Crystal	System	measured	Theory	Remark	Ionization potential [eV]
epsilon-MoO$_{3}$	2D sheet, number of layers: 2	MoO3 (Pnma): ionisation energy 9.5 eV	DFT (PBEsol)	-	8.2
Ti$_{2}$N$_{2}$ClBr	neutral bromine-on-chlorine antisite in a sheet, supercell size: 24 atoms	-	DFT (PBEsol)	doubtful	6.2